Calculations on the (010) surface of CdHg4Se4Te (space group Imm2) (4.5 Å film) with PBE yield a mean nearest-neighbor separation of 2.637 Å, an extent of the slab's atomic coordinates along the surface normal of 3.120 Å and a shortest nearest-neighbor distance of 2.613 Å. With PBE, we obtain for a neutral zinc antisite on the magnesium site (ZnMg) in MgZnO2 (space group P3m1) (36-atom cell, from the pure elements) (remark: doubtful: it includes the strain energy of another functional's geometry) an E_f of 2.24 eV. Calculations on a neutral Ti vacancy in a sheet of TiS3 (32-atom cell, S-rich) with PBEsol yield an E_f of 2.46 eV. Calculations on B1 YN(001) surface (12.1 Å film) with HSE06@PBE yield an ionisation energy of 3.93 eV. With revPBE, we obtain for FeNiB2(010) surface (space group Pmn2_1) (15.3 Å film) (remark: doubtful: it includes the strain energy of another functional's geometry) a specific surface energy of 2.42 J/m². With LDA, we obtain for a 2D sheet of SnBiSbTe4 (space group R3m) (1 layer) a calculated electronic band gap of 0.23 eV. With PET-OMat-S (machine-learned potential), we obtain for Zr5AuSn3 (space group P6_3/mcm) an arithmetic mean of the Voigt and Reuss shear moduli of 58.02 GPa, an isotropic Young's modulus in the Voigt–Reuss–Hill (VRH) scheme of 147.5 GPa, a C11 of 199.6 GPa, a C12 of 76.62 GPa, a C13 of 58.69 GPa and a C33 of 181.3 GPa. Calculations on phosphorus on the carbon site (PC) (next to 3 Hf and 3 Ti) in Hf3TiC4 (space group R-3m) (1 in 16) with PBEsol (remark: doubtful: it includes the strain energy of another functional's geometry) yield a substitution energy E_sub of 0.20 eV. With optB86b-vdW+U, we obtain for WMoO2S2 (space group P-6m2) a density of states within about 0.4 eV of the Fermi energy of 0.158 states/eV per atom. With PBEsol, we obtain for Mg2SiGeO6 (space group Cm) a longitudinal wave speed c_L in a polycrystal of 7.686 km s⁻¹, an isotropic aggregate V_S of 4.407 km s⁻¹ and a Debye temperature from elastic constants of 665.9 K. Calculations on NaO3Br(001) surface (space group P2_13) (10.0 Å film) with r²SCAN yield a calculated direct band gap of 4.987 eV. As measured, bulk ZnSe (wurtzite, P63mc) has a band gap of 2.8 eV. With HSE06@PBE, we obtain for hexagonal ZnSe(11-20) surface (6.1 Å film) a calculated electronic band gap of 3.16 eV. With PBE+D3(BJ), we obtain for SnGeSeS3 (space group Pm) a density ρ of 4.666 g cm⁻³, a mean nearest-neighbor separation of 2.488 Å, an a-axis lattice constant of 5.847 Å, a lattice parameter b of 3.586 Å, a unit-cell parameter c of 6.221 Å and a cell angle beta (conventional cell) of 90.49 deg. With PET-OMat-S (machine-learned potential), we obtain for ZrPtSi2 (space group Pmn2_1) (remark: without LO-TO splitting) a top zone-centre optical mode of 355 1/cm. With PET-OMAD-S (machine-learned potential), we obtain for InGaAlN3(11-20) surface (space group P3m1) (6.6 Å film) a specific surface energy of 1.60 J/m². Calculations on ScTaGa2As2(110) surface (space group F222) (6.6 Å film) with PBEsol yield a mean nearest-neighbor separation of 2.588 Å, an extent of the slab's atomic coordinates along the surface normal of 6.983 Å and a shortest nearest-neighbor distance of 2.498 Å. Calculations on a 2D sheet of Al2TeSe (space group R3m) (2 layers) with HSE06 yield a calculated electronic band gap of 2.10 eV. With MACE-MPA-0 (machine-learned potential), we obtain for a neutral silicon vacancy (VSi) (6-fold site) in Pt2Si3 (space group P6_3/mmc) (40-atom cell, Pt-rich) an E_f of -0.07 eV. With HSE06@PBE, we obtain for Al3PAs2 (space group Imm2) a calculated largest spacing between adjacent energy levels near the Fermi level of 2.153 eV and a calculated electronic gap between occupied and empty levels of 2.153 eV. Calculations on Ge2BiSbTe5 (space group Cm) with PBEsol yield a volume of 30.4 Å³/atom. With HSE03, we obtain for a neutral magnesium antisite on the indium site (MgIn) in MgCdIn4O8 (space group F-43m) (28-atom cell) a calculated largest spacing between adjacent energy levels near the Fermi level of 2.306 eV, a calculated electronic gap between occupied and empty levels of 0.056 eV, a net spin magnetisation per cell of 1 μB and a maximum atom-resolved spin moment of 0.254 μB. With PBE, we obtain for a 2D sheet of HfZr2Se6 (space group R-3) (2 layers) a CBM effective mass of 0.37 mₑ. With PBEsol, we obtain for antimony on the silicon site (SbSi) (site 4 of 4) in IrPt3Si4 (space group Pm) (1 in 16) a density of states within about 0.4 eV of the Fermi energy of 0.250 states/eV per atom. Calculations on ZnNiIn4O8 (space group F-43m) with PET-OMat-S (machine-learned potential) yield an arithmetic mean of the Voigt and Reuss shear moduli of 44.31 GPa, an isotropic Young's modulus in the Voigt–Reuss–Hill (VRH) scheme of 119.8 GPa, a maximum phonon frequency at Γ (simulation cell) of 556.5 1/cm and an enthalpy of mixing ΔH_mix from the Fd-3m end members ZnIn2O4 and NiIn2O4 of 0.199 meV atom⁻¹.